{"formula": "alpha-cristobalite SiO2(101) with 4.9 surface OCH3 sites/nm²", "case": "reaction Ru(tmm)(CO)3 → Ru(tmm)(CO)2* + CO (Ru(tmm)(CO)3 = tricarbonyl(trimethylenemethane)ruthenium), cell footprint 1.63 nm²", "xc": "r2SCAN+rVV10", "remark": "this method missed its lab check on barriers", "E_TS − E_IS, with the adsorbed state as initial state (IS) [eV]": 1.80, "ΔE_TS (vs. separated reactants) [eV]": 1.28}
{"formula": "amorphous Si3N4 with 4.3 NH2 and 4.3 NH per nm²", "case": "reaction C8H18O3P* + H2O → OctPO3H2 + OH* at a full inhibitor layer of octylphosphonic acid (bound by OctPO3H2 + NH2* → PC8H18O3* + NH3; 4.3 per nm²), 1.16 nm² cell", "xc": "HSE06-D3(BJ)//r2SCAN+rVV10", "remark": "r2SCAN+rVV10 missed its lab check on layers' densities and losses; its edge-sharing tetrahedra may be unusually reactive; one patch of a glass that a learned potential made; the slab has a lower form", "E_TS − E_IS, with the adsorbed state as initial state (IS) [eV]": 1.25, "ΔE_TS (vs. separated reactants) [eV]": 1.12, "reaction energy to the adsorbed products, relative to the separated reactants [eV]": 0.16, "ΔE, separated reactants → separated products [eV]": 2.05, "gaseous product desorption energy [eV]": 1.89}
{"formula": "bare W(110) slab", "case": "reaction [C4H9S]* + WF6 → F* + [C4H9S]WF5* at a full inhibitor layer of butanethiol (bound by BuSH → C4H9S* + ½ H2; 6.1 per nm²), 1.48 nm² supercell, gas pressure 10 Pa", "xc": "transition-state theory on rev-vdW-DF2//r2SCAN+rVV10", "remark": "not checked against measurements; a higher saddle may lie on the way; an inhibitor lifts off the surface, over an unknown barrier; from a constrained structure, not a true saddle; includes a rearrangement of the surface; the adsorbed precursor is ionized, so this holds only at about one per cell; the top may be a constrained point on the way into the layer; with estimated vibrations", "Arrhenius activation energy for reaction from the adsorbed state (400 °C) [eV]": 2.08, "base-10 logarithm of the unimolecular rate constant from the adsorbed state in s⁻¹ at 400 °C": -4.5, "base-10 logarithm of the per-site forward rate in s⁻¹ at 400 °C, assuming no reverse reaction": -11.2}
{"formula": "bare Ru(0001) slab", "case": "reaction Ru(tmm)(CO)3 → Ru(tmm)(CO)2* + CO* (Ru(tmm)(CO)3 = tricarbonyl(trimethylenemethane)ruthenium) at a full inhibitor layer of p-toluidine (bound by toluidine → C7H8N* + ½ H2; 1.9 per nm²), cell footprint 1.57 nm²", "xc": "rev-vdW-DF2//r2SCAN+rVV10", "remark": "not checked against measurements; the inhibitors move aside, over an unknown barrier", "reaction energy to the adsorbed products, relative to the separated reactants [eV]": -1.17}
{"formula": "aminated monoclinic HfO2(001) surface with 3.8 NH2 and 3.8 OH groups per nm² (all in bridging sites)", "case": "reaction N-H* + HfCl4 → N-HfCl3* + HCl, 1.06 nm² supercell, gas pressure 10 Pa", "xc": "transition-state theory on rev-vdW-DF2//r2SCAN+rVV10", "remark": "this method missed its lab check on sticking probabilities; the slab has a lower form; with estimated vibrations", "base-10 logarithm of the unimolecular rate constant from the adsorbed state in s⁻¹ at 250 °C": -0.1}
{"formula": "Cu2O(100) with 5.6 bridging OH per nm² (a model of copper's native oxide), carrying the product of O-H* + Ru(acac)2(CO)2 → O-Ru(acac)(CO)2* + Hacac", "case": "H2 adsorbed, cell footprint 1.43 nm²", "xc": "transition-state theory on rev-vdW-DF2//r2SCAN+rVV10", "remark": "not checked against measurements; the precursor's own reaction is doubtful; the reference surface relaxed to a lower form", "activation energy for molecular desorption from the Arrhenius equation at 250 °C [eV]": 0.42, "log10 of the rate coefficient for molecular desorption in s⁻¹ at 150 °C": 10.5, "log10 of the rate coefficient for molecular desorption in s⁻¹ at 250 °C": 11.5, "log10 of the rate coefficient for molecular desorption in s⁻¹ at 350 °C": 12.1, "log10 of the rate coefficient for molecular desorption in s⁻¹ at 450 °C": 12.6}
{"formula": "hydroxylated hexagonal La2O3(0001) (10.0 OH/nm²)", "case": "reaction [C6H6N]* + Ru(EtCp)2 → EtCp* + [C6H6N]Ru(EtCp) (Ru(EtCp)2 = bis(ethylcyclopentadienyl)ruthenium) at a full inhibitor layer of aniline (bound by aniline + OH* → C6H6N* + H2O; 3.3 per nm²), cell footprint 1.20 nm²", "xc": "HSE06-D3(BJ)//r2SCAN+rVV10", "remark": "not checked against measurements; from a constrained structure, not a true saddle; the slab has a lower form; the surface has many forms, and lower ones may exist", "ΔE_TS (vs. separated reactants) [eV]": 5.15, "E_TS − E_IS, with the adsorbed state as initial state (IS) [eV]": 6.02}
{"formula": "hydrogen-passivated Si0.5Ge0.5(100)-(2×1) surface with a single H on every dimer atom", "case": "reaction Ge-H* + RuCp2 → Ge-Ru(C5H5)* + CpH (RuCp2 = bis(cyclopentadienyl)ruthenium), cell footprint 1.22 nm²", "xc": "rev-vdW-DF2//r2SCAN+rVV10", "remark": "not checked against measurements; one random arrangement of the alloy", "reaction energy to the adsorbed products, relative to the separated reactants [eV]": 1.03, "ΔE, separated reactants → separated products [eV]": 1.79, "gaseous product desorption energy [eV]": 0.76}